DFT results

[HSE06] platinum digermanide (No. 225), (1 1 0) surface, film 10.6 angstroms in thickness (remark: doubtful: it includes the strain energy of another functional's geometry): surface energy σ = 0.81 J m-2
[PBEsol] SrCuMnTe3 (P21/m), (010) surface, 6.2 Å film: magnetization M = 0.66 Bohr magnetons per atom
[PBEsol] Cd₃ZnS₃Te (No. 6): directionally averaged hole effective mass (harmonic mean) = 0.256 m0
[r2SCAN+rVV10] ScNi2Ge2 (I4/mmm), (100) surface, 5.8 Å film (remark: doubtful: it includes the strain energy of another functional's geometry): surface energy σ = 1.91 J m-2
[N12] Ti4C2PSe (P-6m2), Si substituting for C, 1 in 8: density of states N(E) averaged over approximately EF ± 0.4 eV = 0.428 states/eV per atom
[PBEsol] TaPd (No. 129), tungsten substituting for palladium (WPd), x_W = 12.5%: density of states N(E) averaged over approximately EF ± 0.4 eV = 0.668 states/eV per atom
[PBEsol] Ta₄Au, (001) film, roughly 11 Å in thickness, corresponding to a {110} face of the cubic parent: computed band-gap energy = 0.00 eV
[HSE06] NiBiTe (No. 31), copper substituting for nickel (CuNi), on 1 of 8 sublattice sites: density of states N(E) averaged over approximately EF ± 0.4 eV = 0.387 states/eV per atom
[SG4] Pb₃S₂Se (No. 71), (1 0 0) surface, film 8.4 angstroms in thickness: CBM depth below vacuum = 3.20 eV
[r2SCAN+rVV10] TaSiTe (P4/nmm), Se substituting for Te, 1 in 8: lattice constant a = 3.504 Å, lattice parameter c = 10.09 Å, average nearest-neighbor distance at the 4-coordinate dopant site = 2.719 Å, change in cell volume per atom = -1.257 %
[rev-vdW-DF2] HfZrTiTe6 (P3m1), Ta substituting for Hf, 1 in 4 (remark: doubtful: it includes the strain energy of another functional's geometry): substitution energy E_sub = 1.78 eV
[PBEsol] Y2MnSi2 (C2/m), neutral Si vacancy (next to 3 Mn, 1 Si and 5 Y), 30-atom cell: average outward relaxation of the first-neighbor shell around the defect = 0.002 Å, largest atomic shift in the host crystal = 0.102 Å